DFT (r2SCAN) predicts that B on Si's site in 4H-SiC (P63mc) (4H polytype, charge -1, C3v symmetry) has an average distance between the defect B atom and 4 neighboring C atoms of 1.772 Å and a net μ_spin of 0 Bohr magnetons.